Computed values

compound & space group & case & method & E$_{form}$ [eV atom⁻¹] \\
\hline
Mo$_2$Te$_3$ & R$\bar{3}$, no. 148 & - & r²SCAN+rVV10 & -0.2 \\
AlF & P3, no. 143 & nonmagnetic calculation & r2SCAN & -2.5 \\
Nb$_2$CoPd$_9$ & I4/mmm, no. 139 & - & r2SCAN & -0.3 \\
BiInSe$_2$ & C2/m, no. 12 & - & r²SCAN+rVV10 & -0.5 \\
Ni$_4$Si$_3$ & Pmc2$_1$, no. 26 & - & r2SCAN & -0.5 \\
ScPt$_2$Ga$_4$ & R$\bar{3}$m, no. 166 & - & PBEsol & -0.8 \\
Be$_2$B$_2$O$_5$ & C2, no. 5 & - & r2SCAN & -2.7 \\
Ni$_4$OsTa$_3$Te$_4$ & P2/m, no. 10 & - & r²SCAN+rVV10 & -0.3 \\
Cs$_2$AgO(NO$_3$) & P1, no. 1 & nonmagnetic calculation & r2SCAN & -0.9 \\
VMoF$_8$ & P$\bar{1}$, no. 2 & - & r²SCAN+U+rVV10 & -2.8 \\
YNiTiS$_5$ & P4/nmm, no. 129 & - & r²SCAN+rVV10 & -1.1 \\
RuAu$_3$P$_3$ & P$\bar{3}$1m, no. 162 & - & r²SCAN+rVV10 & -0.1 \\
CsNa2YBi2 & P1 & - & r2SCAN & -0.7 \\
MgBeH$_4$ & Pnma, no. 62 & - & r2SCAN & -0.2 \\
TeSeO & P2$_1$/c, no. 14 & - & r²SCAN+rVV10 & -0.4 \\
chalcopyrite ZnSiN$_2$ & - & - & r2SCAN & -1.0 \\
ScPd$_2$Al & Pnma, no. 62 & - & r2SCAN & -0.9 \\
Fe$_4$CN$_3$ & P$\bar{4}$3m, no. 215 & - & r2SCAN & 0.1 \\
ZnFe$_2$S$_4$ & I$\bar{4}$, no. 82 & - & r2SCAN & -0.6 \\
In2Ti2O7 & C2/m & - & r2SCAN & -2.6 \\
Cu3ScO3 & Pnna & - & r2SCAN & -1.6 \\
Ni$_4$CoGeO$_8$ & F$\bar{4}$3m, no. 216 & - & r²SCAN+U & -1.4 \\
ordered BiTe$_{0.5}$Se$_{2.5}$ & P$\bar{3}$, no. 147 & - & r²SCAN+rVV10 & -0.3 \\
Cu$_2$RhO$_2$F & P$\bar{1}$, no. 2 & - & r2SCAN & -0.9 \\
Mo$_5$Si$_2$ & I4/mmm, no. 139 & - & r2SCAN & -0.2 \\
CuSi$_2$ & P$\bar{3}$m1, no. 164 & - & r2SCAN & 0.2 \\
Si$_3$BN$_5$ & P$\bar{6}$, no. 174 & - & r2SCAN & -1.2 \\
Sr$_2$La$_2$NbAs$_5$ & Pmc2$_1$, no. 26 & nonmagnetic calculation & r2SCAN & -1.4 \\
ZrTa$_5$C$_2$ & P4mm, no. 99 & - & r2SCAN & -0.4 \\
Ag$_2$CdGeTe$_2$Se$_2$ & C2, no. 5 & - & r²SCAN+rVV10 & -0.2 \\
Bi$_2$Ni$_2$S$_5$ & C2/m, no. 12 & - & r²SCAN+rVV10 & -0.4 \\
Ta$_2$MoN & P4/nmm, no. 129 & - & r2SCAN & -0.6 \\